First-principles data

trigonal PuCdKBr6 (P-31c) by r2SCAN+U => magnetisation μ0M 0.18 T
triclinic InCsBr3 (P-1) by r2SCAN+rVV10 => avg. Bader vol. (Cs) 39.1 Å³, avg. Bader vol. (In) 23.6 Å³, avg. Bader vol. (Br) 41.7 Å³
tetragonal CoFeLaB2 (I-4m2) by r2SCAN => ΔHf -0.33 eV per atom
hexagonal CuTi6Sb2 (P-62m) by r2SCAN => volume per atom 17.6 Å³ per atom
tetragonal Sn3Rh4Sr2Sb (P-4m2) by r2SCAN => 4d-projected local density of states at the Fermi level per eV per strontium atom 0.41, 4d-projected local density of states at the Fermi level per eV per rhodium atom 0.50, 5s-projected local density of states at the Fermi level per eV per tin atom 0.052, 5p-projected local density of states at the Fermi level per eV per tin atom 0.41, 5s-projected local density of states at the Fermi level per eV per antimony atom 0.027, 5p-projected local density of states at the Fermi level per eV per antimony atom 0.49
orthorhombic Pb3PoO4Br2 (Amm2) by HSE06 => computed smallest direct band-gap energy Eg,dir 2.97 eV, computed fundamental gap including spin–orbit effects 2.27 eV, computed min. direct gap (incl. SOC) 2.71 eV
CaRuBO5 (C2/c) by HSE06 => computed smallest direct band-gap energy Eg,dir 2.18 eV
tau-Ni21Hf2B6 by r2SCAN => B0 246 GPa
monoclinic Cu2Ba3K2Sb2S10 (C2/m) by r2SCAN+rVV10 => mean net atomic charge of K from Bader analysis 0.84 e, mean net atomic charge of Ba from Bader analysis 1.49 e, mean net atomic charge of Cu from Bader analysis 0.46 e, mean net atomic charge of Sb from Bader analysis 1.09 e, mean net atomic charge of S from Bader analysis -0.93 e
tetragonal Al2Zr5Sb (I4/mcm) by r2SCAN => electronic density of states N(EF) with SO coupling 0.97 per eV per atom
orthorhombic Ag4SeO4I2 (Pna21) by r2SCAN => n-type DOS effective mass 0.24 m_e, effective density of states in the conduction band at 300 K 3e+18 cm^-3, energy distance from the lowest conduction band to the next 1.45 eV, hole eff. mass 1.9 m_e, mdh* 4.2 m_e, effective density of states in the valence band at 300 K 2.1e+20 cm^-3
monoclinic ordered K0.5Li0.5CoCl3 (C2/c) by r2SCAN+U+rVV10 => volume per atom 24.1 Å³ per atom
Pr4O3I4 (Pmm2) by r2SCAN+rVV10 => mdh* 8.6 m_e, effective density of states in the valence band at 300 K 6.3e+20 cm^-3, energy spacing of the two uppermost valence bands 2.67 eV
monoclinic CrMo4Ti (C2/m) by r2SCAN => NN Mo–Mo separation 2.65 Å, minimum molybdenum–chromium bond distance d_min 2.66 Å, minimum titanium–chromium bond distance d_min 2.69 Å
rhombohedral SnIn2CaCl6 (R3) by r2SCAN+rVV10 => energy spacing of the two uppermost valence bands 0.05 eV
monoclinic Cu3SbP4O16 (Pm), 121Sb Mössbauer effect by r2SCAN => chemical isomer shift of antimony with respect to InSb 8.14 mm/s, nuclear quadrupole coupling constant of antimony -5.38 mm/s, principal component of the electric field gradient at the antimony site 12.3 ×10²¹ V/m², asymmetry parameter of the electric field gradient at Sb 0.25
monoclinic YbCs2F5 (C2/m) by r2SCAN => opposite-spin valence band edge below the VBM 0.94 eV, CBM offset between the two spin channels 4.46 eV
monoclinic KCl5 (Cm) by r2SCAN+rVV10 shifted to the HSE06 gap => direct absorption edge (α = 1 μm⁻¹) 3.91 eV, computed absorption onset relative to the band gap 0.25 eV, direct absorption edge (α = 10 μm⁻¹) 4.29 eV, direct absorption coefficient at 589 nm 0.00 per μm, photovoltaic efficiency limit of a 0.5 μm film from direct optical transitions 0.1 %
Ta2Pt9Zn (P4/mmm) by r2SCAN => colour parameter L* 81, a* 0.00, CIELAB b* -3, chroma C* 3
tetragonal Au3MnBa2Sb4 (P-4m2) by r2SCAN+rVV10 => mass density 8.87 g/cc
tetragonal GaNi2LaAs (P4/nmm) by r2SCAN => Ga NQCC (absolute value) 10.9 MHz, highest zero-field quadrupole resonance frequency of the Ga nuclei 5.46 MHz, principal component of the electric field gradient at the arsenic site 3.23 ×10²¹ V/m², asymmetry parameter of the electric field gradient at As 0.00, As NQCC (absolute value) 24.3 MHz, highest zero-field quadrupole resonance frequency of the As nuclei 12.1 MHz
triclinic Ga2BaSiS6 (P1) by r2SCAN => band gap pressure coefficient -86.5 meV/GPa, computed bandgap volume deformation potential αV 3.13 eV, computed direct band gap deformation potential ∂Eg,dir/∂ln V 2.83 eV, bulk modulus B 36.2 GPa
rhombohedral CrNb3P6O24 (R3) by r2SCAN+U => ΔHf -2.68 eV per atom
monoclinic Sc4AsP2Se (P2/m) by r2SCAN => ρλ product along the least favorable axis 23.7 ×10⁻¹⁶ Ω m²
Li2Mn3TeO8 (C2/c) by r2SCAN+U => volume per atom 11.3 Å³ per atom
triclinic NiCr2Ti3P6O24 (P1) by r2SCAN+U => stiffness coefficient c11 197 GPa, stiffness coefficient c12 108 GPa, stiffness coefficient c13 87.8 GPa, stiffness coefficient c22 203 GPa, stiffness coefficient c23 91.7 GPa, stiffness coefficient c33 194 GPa
tetragonal SnRu2U2 (P4/mbm) by r2SCAN => avg. Bader vol. (U) 19.8 Å³, avg. Bader vol. (Ru) 19.4 Å³, avg. Bader vol. (Sn) 22.7 Å³
monoclinic ScTl2SbTe4 (P2/m) by r2SCAN+rVV10 => stiffness coefficient c44 30.5 GPa, stiffness coefficient c55 30.4 GPa, stiffness coefficient c66 26.5 GPa, stiffness coefficient c15 -15.2 GPa, stiffness coefficient c25 15.1 GPa, stiffness coefficient c35 0.5 GPa
orthorhombic MoTi (Cmmm) by r2SCAN => magnetic moment per atom 0.00 μ_B/atom
tetragonal CoMgSc2 (P4/mmm) by r2SCAN => magnetic moment on the scandium atom -0.13 Bohr magnetons, magnetic moment on the magnesium atom 0.07 Bohr magnetons, magnetic moment on the cobalt atom 1.45 Bohr magnetons
TiCoIr6 (P4/mmm) by r2SCAN => avg. Bader vol. (Ti) 8.2 Å³, avg. Bader vol. (Co) 9.3 Å³, avg. Bader vol. (Ir) 15.7 Å³
ScNi2Al (Fm-3m) by r2SCAN => mean net atomic charge of Sc from Bader analysis 1.51 e, mean net atomic charge of Ni from Bader analysis -1.38 e, mean net atomic charge of Al from Bader analysis 1.24 e